compound; space group; system; functional; remark; Ni–O nearest-neighbour bond length for charge +4 [Å]
ZrO2; P42/nmc; interstitial Ni; r²SCAN; this charge state isn't settled; 1.85